Computed values

[r2SCAN+rVV10] SiH on BiTeI: binding energy = 7.30 meV/Å², spacing = 2.90 Å, interface dipole = 0.00174 eV
[r2SCAN+rVV10] PbI2 on BiOBr: binding energy = 9.21 meV/Å², spacing = 3.60 Å, interface dipole = 0.00164 eV
[r2SCAN+rVV10] ZrSeS on Mo0.25W0.75S2: binding energy = 15.8 meV/Å², spacing = 3.32 Å, interface dipole = 0.0599 eV
[r2SCAN+rVV10] In2Se3-tet/GaS heterobilayer: binding energy = 11.9 meV/Å², spacing = 3.54 Å, interface dipole = 0.0276 eV
[r2SCAN+rVV10] ZrSSe/HfSe2 heterobilayer: binding energy = 13.8 meV/Å², spacing = 3.43 Å, interface dipole = 0.0315 eV